Simulation summary

An In atom (bonded to 5 O; to 6 O without the defect; 2.69 Å from the defect) at an O vacancy holding one H (charge +1; as H on metal; the missing O was bonded to 3 In and 1 Ga; nearest metals Ga at 1.9 Å, In at 2.3 Å, In at 2.6 Å, In at 2.7 Å and Ga at 3.6 Å) in a-In-Ga-O (cation ratio In:Ga = 1:1) was studied in DFT (r2SCAN) (remark: such values missed their lab check, which had only other elements; a learned potential made the glass), where its quadrupole coupling C_Q of ¹¹⁵In equals -440 MHz and its field-gradient asymmetry η equals 0.63. An In atom (bonded to 5 O; 2.86 Å from the defect) at an O vacancy holding one H (charge -1; as H on metal; the missing O was bonded to 2 In and 2 Zn; nearest metals In at 1.7 Å, Zn at 1.9 Å, In at 2.1 Å, Zn at 2.4 Å and Ga at 3.4 Å) in amorphous InGaZnO4 quenched at 3 K/ps was studied in DFT (r2SCAN) (remark: such values missed their lab check, which had only other elements; a learned potential made the glass; it may ionize in a larger cell; metals trap two of the electrons, and in HSE06 such forms are almost never as stable as charge +1), where its quadrupole coupling C_Q of ¹¹⁵In equals -298 MHz and its field-gradient asymmetry η equals 0.22. An In atom (bonded to 6 O at 2.10 to 2.39 Å) in amorphous In-Ga-Zn oxide (In:Ga:Zn = 1:2:1) (defect-free, quenched sample 8) was studied in HSE06 on r2SCAN geometries (remark: such values missed their lab check, which had only other elements; a learned potential made the glass), where its quadrupole coupling C_Q of ¹¹⁵In equals -121 MHz. Within HSE06 on r2SCAN geometries, an In atom (bonded to 6 O at 2.18 to 2.30 Å) in amorphous-phase In2O3 (defect-free, quenched sample 6) (remark: such values missed their lab check, which had only other elements; a learned potential made the glass) is found to have a quadrupole coupling C_Q of ¹¹⁵In of 130 MHz. Within DFT (r2SCAN), an In atom (bonded to 6 O at 2.09 to 2.36 Å) in a-In-Zn-O (cation ratio In:Zn = 2:1) (defect-free, quenched sample 5) (remark: such values missed their lab check, which had only other elements; a learned potential made the glass) is found to have a quadrupole coupling C_Q of ¹¹⁵In of 201 MHz and a field-gradient asymmetry η of 0.82. An In atom (bonded to 6 O at 2.09 to 2.34 Å) in a-In-Zn-O (cation ratio In:Zn = 5:1) (defect-free, quenched sample 5) was studied in HSE06 on r2SCAN geometries (remark: such values missed their lab check, which had only other elements; a learned potential made the glass), where its quadrupole coupling C_Q of ¹¹⁵In equals -152 MHz. Within HSE06 on r2SCAN geometries, an In atom (bonded to 5 O; 3.20 Å from the defect) at an O vacancy holding two H (charge 0; as two H on metals; the missing O was bonded to 1 Ga and 2 Zn; nearest metals Ga at 1.9 Å, Zn at 1.9 Å, Zn at 2.1 Å, Zn at 3.1 Å and Ga at 3.3 Å) in amorphous oxide with a metal composition of In:Ga:Zn = 1:1:2 (remark: such values missed their lab check, which had only other elements; a learned potential made the glass) is found to have a quadrupole coupling C_Q of ¹¹⁵In of 127 MHz. An In atom (bonded to 7 O; to 6 O without the defect; 3.82 Å from the defect) at an O vacancy holding two H (charge 0; as two H on metals; the missing O was bonded to 2 In and 2 Ga; nearest metals Ga at 1.8 Å, In at 2.3 Å, Ga at 2.5 Å, In at 2.6 Å and Ga at 3.5 Å) in a-In-Ga-O (cation ratio In:Ga = 3:1) was studied in DFT (r2SCAN) (remark: such values missed their lab check, which had only other elements; a learned potential made the glass), where its quadrupole coupling C_Q of ¹¹⁵In equals -221 MHz and its field-gradient asymmetry η equals 0.33. An In atom (bonded to 5 O; 3.61 Å from the defect) at an O vacancy holding one H (charge -1; as H on metal; the missing O was bonded to 2 In and 1 Ga; nearest metals Ga at 1.9 Å, In at 2.2 Å, In at 2.3 Å, In at 3.0 Å and In at 3.6 Å) in a-In-Ga-O (cation ratio In:Ga = 2:1) was studied in DFT (r2SCAN) (remark: such values missed their lab check, which had only other elements; a learned potential made the glass; it may ionize in a larger cell; metals trap two of the electrons, and in HSE06 such forms are almost never as stable as charge +1; includes a lasting rearrangement of the glass), where its quadrupole coupling C_Q of ¹¹⁵In equals -158 MHz and its field-gradient asymmetry η equals 0.87. Within DFT (r2SCAN), an In atom (bonded to 6 O at 2.14 to 2.25 Å) in amorphous oxide with a metal composition of In:Ga:Zn = 5:1:3 (defect-free, quenched sample 6) (remark: such values missed their lab check, which had only other elements; a learned potential made the glass) is found to have a quadrupole coupling C_Q of ¹¹⁵In of 168 MHz and a field-gradient asymmetry η of 0.63. An In atom (bonded to 5 O; 3.75 Å from the defect) at interstitial H (charge -1; as a hydroxyl; nearest metals In at 2.7 Å, In at 2.8 Å, Zn at 2.9 Å, In at 3.2 Å and In at 3.3 Å) in amorphous In-Ga-Zn oxide (In:Ga:Zn = 10:1:1) was studied in HSE06 on r2SCAN geometries (remark: such values missed their lab check, which had only other elements; a learned potential made the glass; it may ionize in a larger cell; metals trap two of the electrons, and in HSE06 such forms are almost never as stable as charge +1), where its quadrupole coupling C_Q of ¹¹⁵In equals -209 MHz. An In atom (neighbours O at 2.08, 2.10, 2.18 and 2.20 Å; H at 1.76 Å; nearest metal Ga at 2.98 Å; 1.76 Å from the defect) at interstitial H (charge -1; as H on metal; nearest metals In at 1.8 Å, Ga at 2.5 Å, Ga at 2.7 Å, Ga at 2.9 Å and Ga at 3.0 Å) in a-In-Ga-O (cation ratio In:Ga = 1:5) was studied in HSE06 on r2SCAN geometries (remark: such values missed their lab check, which had only other elements; a learned potential made the glass; usually not the lowest form at this charge; the sign means little, as η is near 1), where its quadrupole coupling C_Q of ¹¹⁵In equals 428 MHz and its field-gradient asymmetry η equals 0.98.